r2SCAN meta-GGA run on tetragonal Sc4PS3 (I4/mmm) finished: interband ε2 (0.5 eV) = 66, interband ε2 (0.75 eV) = 14, interband ε2 (1 eV) = 4.8, interband ε2 (1.25 eV) = 2.5, interband ε2 (1.5 eV) = 1.9, interband ε2 (2 eV) = 1.7
r2SCAN meta-GGA run on monoclinic MnSbS2Cl (C2/m) finished: hole mass (normal to the bc plane) = 0.52 m_e, hole mass (along b) = 0.68 m_e, hole mass (along c) = 6.0 m_e